First-principles data

Crystal, Theory, Remark, Energy at the step's foot relative to the terrace [eV]
isolated Ta adatom at the A step of stepped Ti(0001) (square microfacet), RPBE, "the adatom is metastable, as it's lower once it enters or rearranges the surface", -0.951
a single Pd adatom at an A step (with a square microfacet) of Au(111), RPBE, -, -0.648
isolated Ru adatom at the A step of stepped Mg(0001) (square microfacet), RPBE, "the adatom is metastable, as it's lower once it enters or rearranges the surface", -1.240
isolated Sb adatom at a close-packed step edge of Ta(110), RPBE, -, -0.614
"Cu/Pd(111) (single adatom, B step, triangular microfacet)", PBEsol, the program warned about an electronic state, -0.728
a single Al adatom at an A step (with a square microfacet) of Ir(111), RPBE, -, -1.286
isolated Nb adatom at a close-packed step edge of V(110), RPBE, the program warned about an electronic state, -0.967
a single Zr adatom at a close-packed step of Ag(100), r2SCAN+rVV10, "the adatom is metastable, as it's lower once it enters or rearranges the surface; functionals disagree on its spin", -0.630